Calculated properties

With r²SCAN, we obtain for H interstitial in amorphous In-Ga-Zn-O (In:Ga:Zn = 3:1:1) (168-atom sample no. 5) (remark: a learned potential made the glass; not checked against measurements; the RPA puts such levels lower in energy) a transition level below conduction band (+1/-1, between each charge's most stable site, counting only the hydride at -1) of -1.12 eV and a transition level below conduction band (+1/-1, between each charge's most stable site) of -0.73 eV.
With r²SCAN-D4//PBE0-D3(BJ), we obtain for the gas-phase reaction BiH2(NHMe) → BiH2 + NHMe (remark: not checked against measurements) a bond dissociation enthalpy at 298 K of 170.4 kJ/mol.
With r²SCAN+rVV10, we obtain for a 3-atom molybdenum nucleus on the clean α-Al2O3(0001) surface (lowest form found, unreacted with the surface) (remark: this method missed its lab check; the flat form isn't level) a binding energy per atom against isolated adatoms (positive if bound) of 1.79 eV, an energy to detach one atom as an isolated adatom of 2.76 eV, an energy per atom relative to the bulk metal of 2.91 eV and a binding energy per atom against free atoms (positive if bound) of 3.07 eV.
Calculations on an O atom (bonded to 2 In and 2 Ga; 3.70 Å from the defect) at interstitial H (charge -1; as H on metal; nearest metals Ga at 1.5 Å, In at 3.0 Å, Ga at 3.2 Å, Ga at 3.4 Å and Ga at 3.5 Å) in low-density non-crystalline InGaZnO4 (mass density 4.75 g/cm³) with r²SCAN (remark: not checked against measurements; a learned potential made the glass; usually not the lowest form at this charge; without the cell's charged background, about 0.2 eV higher per unit of positive charge; with the core hole its sign may differ) yield an initial-state O 1s binding-energy shift (relative to its element's mean in the defect-free film) of -0.52 eV and an initial-state O 1s binding-energy shift (relative to the same atom without the defect) of -0.15 eV.
With TASK, we obtain for interstitial H near the interface of amorphous HfO2 on amorphous SiO2 (2.1 Å into the amorphous SiO2 from interface 1, bonded to 1 O at charge +1, bonded to 1 Hf + 1 Si at charge -1) (remark: one site in one model; not converged with the cell's size; its depth differs with its charge; the same calculation in HSE06 missed its lab check) a transition level above valence band of amorphous HfO2 (+1/-1) of 3.19 eV.
Calculations on an O vacancy with added F near the interface of Al2O3 on Al0.25Ga0.75N(0001) (0.8 Å into the amorphous Al2O3 from interface 1, the Ga face, (0001), of Al0.25Ga0.75N against Al2O3) with r²SCAN (remark: one site in one model; a nearby site is lower; a lower state of another sort isn't counted; a lower structure may be missing; not checked against measurements) yield a passivation reaction energy (negative if exothermic) exchanging atoms with F2 molecules (Fermi level at mid-gap of Al0.25Ga0.75N) of -5.50 eV and a passivation reaction energy (negative if exothermic) from HF, releasing 1/2 H2 (Fermi level at mid-gap of Al0.25Ga0.75N) of -2.69 eV.
Calculations on the 180° domain wall on (11-20) in wurtzite AlN (the armchair inversion boundary, at +5% biaxial strain across the polar axis) with LDA on r²SCAN+rVV10 geometries (remark: not checked against measurements) yield a wall energy of 226.5 mJ/m² and a barrier for the whole wall to move one step of 151.7 mJ/m².
With r²SCAN-D4//ωB97X-D3(BJ), we obtain for the oxidative addition Rh(acac)(g) + SiH2Cl2(g) → RhH(SiHCl2)(acac)(g) (acac: acetylacetonate) (remark: the same calculation in ωB97M-V missed its lab check on transition metals' reaction enthalpies; a ground state's spin is unsure; the bond is only partly broken in the product) a reaction enthalpy at 298 K of -256.3 kJ/mol.
Calculations on As substituting for O in wurtzite OZn (charge +1, spin 1, about C1 symmetry, nucleus: Zn with 3 O at 1.93 to 1.94 Å and 1 As at 2.47 Å, 2.47 Å from the atom with the most spin) with r²SCAN on HSE06 geometries yield a quadrupole coupling eQVzz/h of ⁶⁷Zn of 39.1 MHz and a net spin on the atom (in its Voronoi cell) of 0.085 electrons.
With HSE06, we obtain for an interstitial O2 molecule in amorphous In-Ga oxide (In:Ga = 1:2) (remark: a learned potential made the glass; not checked against measurements, and a related check on crystals missed) a standard deviation over sites beside voids of the transition level (0/-2) of 0.22 eV, a standard deviation over sites beside voids of the transition level (0/-1) of 0.34 eV and a standard deviation over sites beside voids of the transition level (-1/-2) of 0.18 eV.
With r²SCAN, we obtain for Te-substituted 4H-SiC (P63mc, dopant concentration 7.6×10²⁰ cm⁻³, 1.56% of Si positions) (periodic array of neutral dopants, site beside 4 C (hexagonal), at the undoped r2SCAN lattice, site symmetry 3m) (remark: not checked against measurements; another form is close in energy, and other methods may prefer it) a lattice strain along c if the cell were freed of 0.063 %, a lattice strain perpendicular to c if the cell were freed of 0.392 %, a linear lattice strain per dopant density of 3.74 Å³ and a theoretical change in the band gap from the dopants' lattice strain alone of 0.017 eV.
Calculations on the reaction [C4H9S]* + MoCl5 → Cl* + [C4H9S]MoCl4 at a full inhibitor layer of butanethiol (bound by BuSH + OH* → C4H9S* + H2O; 4.1 per nm²), less one molecule per cell, on amorphous WO3 with an OH density of 4.1 nm⁻², as a model of native W oxide (1.46 nm² cell) with rev-vdW-DF2//r²SCAN+rVV10 (remark: not checked against measurements; from a constrained structure, not a true saddle; one patch of a glass that a learned potential made) yield a transition-state energy (relative to the separated reactants) of 0.17 eV and an activation barrier (from the adsorbed state) of 1.38 eV.
With harmonic transition-state theory on r²SCAN+rVV10//rev-vdW-DF2, we obtain for SiH2I2(a) → SiH2I(a) + I(a) on Si-terminated t-MoSi2(112) predosed to a coverage of 12.1 O atoms/nm² (1.24 nm² cell) (remark: the same calculation in rev-vdW-DF2 missed its lab check on clean surfaces' barriers; the surface itself rearranges; the layer has a lower arrangement that the search missed; the barrier may be too high, as the path starts above the reactants' lowest state; the layer rearranges into a higher form than its reference, and a lower one may exist; may include a further rebuilding of the surface) a log10 of the forward rate constant in s⁻¹ (200 °C) of -23.3, a log10 of the forward rate constant in s⁻¹ (300 °C) of -17.0, a log10 of the forward rate constant in s⁻¹ (400 °C) of -12.6 and a log10 of the backward rate constant in s⁻¹ (300 °C, per site at unit coverages) of -18.2.
With ωB97X-D3(BJ), we obtain for gaseous ZnCl(hmds)⁺ (doublet, cation of: (bis(trimethylsilyl)amido)chlorozinc) a Hirshfeld charge on the Zn atom of 0.63 e, a Hirshfeld charge on the Cl atom of -0.22 e, a Hirshfeld charge on the bis(trimethylsilyl)amido ligand of 0.60 e, a Hirshfeld spin population on the Zn atom of 0.04, a Hirshfeld spin population on the Cl atom of 0.00 and a Hirshfeld spin population on the bis(trimethylsilyl)amido ligand of 0.95.
With HSE06, we obtain for Re substituting for Hf in monoclinic HfO2 [P2_1/c, No. 14] (net spin 0 μB at charge -3 and 1 μB at charge -4, in a metastable form at charge -3) (remark: one charge is never the lowest (negative U); a lower electronic state was found) a mass-weighted displacement ΔQ between the charge states (-3/-4) of 2.52 amu^½ Å and a largest displacement of an atom between the charge states (-3/-4) of 0.17 Å.
Calculations on the reaction Sc(acac)2* → Sc(acac)* + acac* on Al/Sc-terminated Al3Sc(111) (acac: acetylacetonate) with optB88-vdW//rev-vdW-DF2 (remark: this method puts whole depositions too far uphill) yield a reaction energy (each species adsorbed separately) of 0.67 eV.